Simulation summary

1. tetragonal PdRhAl4 (P4/nmm, No. 129), 2 + 2 superlattice: HSE06 (remark: doubtful: it includes the strain energy of another functional's geometry) formation energy -0.77 eV atom⁻¹
2. Nb3TaTiMo2 (R-3m), 2 + 2 superlattice: r²SCAN+D3(BJ) formation energy -0.09 eV atom⁻¹